Computed values

| Formula | Space group | Case | Functional | Remark | Result |
|---|---|---|---|---|---|
| Mo1 V1 | Cmmm, No. 65 | - | HSE | doubtful: it includes the strain energy of another functional's geometry | formation energy -0.1 eV per atom |
| Ag2 Au3 | C2/m, No. 12 | at a pressure of 4 GPa | EAM (force field) | without LO-TO splitting | highest-frequency Γ mode without LO–TO splitting 164 cm⁻¹ |
| F4 Mg1 Rb1 Tl1 | I4mm, No. 107 | -1.2% isotropic strain within the (001) plane | r²SCAN | - | energy relative to the unstrained structure 1.616 meV per atom; direction-averaged in-plane stress σ_ip (positive for tension) -1.345 GPa |
| C1 Cs1 N1 O1 | R3m, No. 160 | - | WC | without LO-TO splitting | highest-frequency Γ mode without LO–TO splitting 2165 cm⁻¹ |
| Zr4Si2CN | P-3m1 | on the lattice of Ti4Si2CN | r2SCAN-L | - | electronic density of states near the Fermi level (within about 0.2 eV) 0.310 states/eV per atom |
| Al1 Ga2 P1 Sb2 | I-4m2, No. 119 | - | PET-OMat-S (machine-learned potential) | - | single-crystal elastic constant C44 7.85 GPa; isotropic Poisson ratio (VRH) 0.391; longitudinal sound velocity v_l (polycrystalline) 3.837 km/s; polycrystalline shear wave velocity 1.621 km/s; Debye temperature derived from elastic moduli 196.3 K |
| Cd1 Cu1 Hg1 Mg1 O4 | Cm, No. 8 | - | r²SCAN | - | electronic density of states near the Fermi level (within about 0.2 eV) 0.085 states/eV per atom; degree of spin polarisation around E_F -5.07 %; highest spin moment of any atom 0.652 Bohr magnetons |
| Al4 Co1 | R-3m, No. 166 | - | optPBE-vdW | - | magnetic moment per atom 0.1 μB/atom |
| indium phosphate (InPO4) | Cmcm, No. 63 | at the lattice parameters of BiPO4 | DD-RSH-CAM | - | calculated smallest direct gap 4.739 eV |
| Cu1 Rh5 | P4/mmm, No. 123 | at a pressure of 8 GPa | r²SCAN | - | V/N 13 Å3/atom |
| Mg4SnGeO8 | F-43m | - | PET-OMAD-S (machine-learned potential) | - | compression modulus 153 GPa |
| Al1 Ga1 N2 | R3m, No. 160 | +3.6% isotropic strain within the (0001) plane | r²SCAN | - | V/N 12 Å3/atom |
| Si2 Ti2 V1 | P4/mbm, No. 127 | - | LDA (VWN) | - | electronic density of states near the Fermi level (within about 0.2 eV) 0.562 states/eV per atom |
| C2 Ga1 In1 Mn6 | Fm-3m, No. 225 | - | r²SCAN | without LO-TO splitting | highest-frequency Γ mode without LO–TO splitting 627 cm⁻¹ |
| Al1 B3 Ga1 N5 | R3m, No. 160 | - | AM05 | - | calculated smallest direct gap 3.453 eV |
| VTaCSe2 | P3m1 | -0.75% biaxial strain in the (11-20) plane | DFT-LDA | - | V/N 15 Å3/atom |